{"formula": "orthorhombic CoGa2Ti", "sg": "Cmcm", "xc": "PET-OMat-S (machine-learned potential)", "shear modulus (Hill average) [GPa]": 43.88, "Young's modulus (Hill average) [GPa]": 118.3, "Poisson's ratio (Hill average)": 0.348, "longitudinal speed of sound in a polycrystal [km/s]": 5.153, "transverse speed of sound in a polycrystal [km/s]": 2.485, "elastic Debye temperature [K]": 341.9}